{"compound": "AuNiPd2", "space_group": "R-3m", "system": "(10-10) surface, 4.8 Å film", "method": "PBEsol+SOC", "N(E) within ~0.2 eV of EF [states/eV per atom]": 1.425, "largest single-site spin moment (m_max) [μ_B]": 0.952, "largest single-atom μ_orb (magnitude) [μ_B]": 0.120}
{"compound": "AlPt2MgCa", "space_group": "I-4m2", "system": "(100) surface, 12.3 Å film", "method": "r2SCAN", "N(E) within ~0.2 eV of EF [states/eV per atom]": 0.371}
{"compound": "InAg2Sr2", "system": "slab model of the (101) surface, about 9 Å thick (on the ordered crystal's own axes)", "method": "r2SCAN", "N(E) within ~0.2 eV of EF [states/eV per atom]": 0.630}
{"compound": "InZnAuSc", "space_group": "F-43m", "method": "HSE06", "remark": "doubtful", "N(E) within ~0.2 eV of EF [states/eV per atom]": 0.273, "⟨vF⟩ [10⁵ m/s]": 9.250}
{"compound": "In2Ca2Sr2N", "space_group": "I4_1/amd", "system": "(110) surface, 3.6 Å film", "method": "PBEsol", "N(E) within ~0.2 eV of EF [states/eV per atom]": 0.773}
{"compound": "Zr3Ti2Ag", "space_group": "P4/mmm", "system": "(101) surface, 11.9 Å film", "method": "PBEsol", "N(E) within ~0.2 eV of EF [states/eV per atom]": 1.143}
{"compound": "BaLaAu4", "space_group": "P6/mmm", "system": "(11-20) surface, 9.5 Å film", "method": "SOGGA", "N(E) within ~0.2 eV of EF [states/eV per atom]": 0.532}
{"compound": "ZrYGe", "space_group": "I4/mmm", "method": "HSE06", "N(E) within ~0.2 eV of EF [states/eV per atom]": 0.870}
{"compound": "Ga3Y", "space_group": "Pm-3m", "system": "(111) surface, 12.2 Å film", "method": "r2SCAN", "N(E) within ~0.2 eV of EF [states/eV per atom]": 0.333}
{"compound": "AuZr2Ge2", "space_group": "P4/mbm", "system": "(100) surface, 13.6 Å film", "method": "r2SCAN+SOC", "N(E) within ~0.2 eV of EF [states/eV per atom]": 0.530}
{"compound": "Bi2Ir", "space_group": "C2/m", "system": "(110) surface, 7.8 Å film", "method": "HSE06", "N(E) within ~0.2 eV of EF [states/eV per atom]": 0.441}
{"compound": "Nb2Ta2HfC5", "space_group": "C2/m", "system": "(010) surface, 9.0 Å film", "method": "r2SCAN", "N(E) within ~0.2 eV of EF [states/eV per atom]": 0.295}